Simulation summary

1. Si (space group No. 227), Na_i at the core of the undissociated screw dislocation, Burgers vector 1/2⟨110⟩, line along ⟨110⟩, core structure: glide set, reconstructed with a double period, one defect per 15.4 Å of line: DFT-r2SCAN dNN(Na) at the dislocation core, q = +1 2.74 Å, net atomic charge of Na at the dislocation core from Löwdin population analysis, charge state +1 0.75 e, distance of the lowest-energy site from the dislocation core centre, charge state +1 1.5 Å, ΔV/V (Voronoi) of its most favorable site in the clean core (q = +1) 4.1 %